{"formula": "Ba4Co", "sg": "Pm-3m", "xc": "r2SCAN", "density [g/cm³]": 4.201, "mean distance to the nearest neighbour [Å]": 3.367, "lattice constant a [Å]": 6.218, "mean distance from the Co site to its 6 nearest neighbours [Å]": 3.109}
{"formula": "Ca3NiTiO6", "sg": "R-3c", "xc": "r2SCAN", "density [g/cm³]": 4.080, "mean distance to the nearest neighbour [Å]": 2.073, "lattice constant a [Å]": 9.276, "lattice constant c [Å]": 10.58, "mean distance from the Ti site to its 6 nearest neighbours [Å]": 1.956}
{"formula": "tetragonal Al2GaIn2As5", "sg": "I-4m2, No. 119", "xc": "r2SCAN", "density [g/cm³]": 4.841, "mean distance to the nearest neighbour [Å]": 2.515, "lattice constant a [Å]": 4.130, "lattice constant c [Å]": 29.28, "mean distance from the As site to its 4 nearest neighbours [Å]": 2.533}
{"formula": "orthorhombic NiNbSi3", "sg": "Cmmm, No. 65", "xc": "r2SCAN", "density [g/cm³]": 5.503, "mean distance to the nearest neighbour [Å]": 2.276, "lattice constant a [Å]": 3.826, "lattice constant b [Å]": 20.21, "lattice constant c [Å]": 3.683, "mean distance from the Nb site to its 14 nearest neighbours [Å]": 2.926}